Simulation summary

Formula & Case & Functional & Remark & Threshold recoil energy [eV] & Threshold recoil energy as a multiple of the removal energy without relaxation \\
\hline
α-cristobalite SiO2(101) with 2.4 OSiMe3 and 2.4 OH per nm² & recoil ejection of OH from the surface, 1.63 nm² cell, 0 K, initial velocity along the outward normal given to the whole OH unit, which is anchored by 1 O-Si bond and whose O sits 4.38 Å below the top atom & r2SCAN molecular dynamics & not checked against measurements; the threshold for a recoil of one of its atoms alone could be quite different & 7.21 & 1.20 \\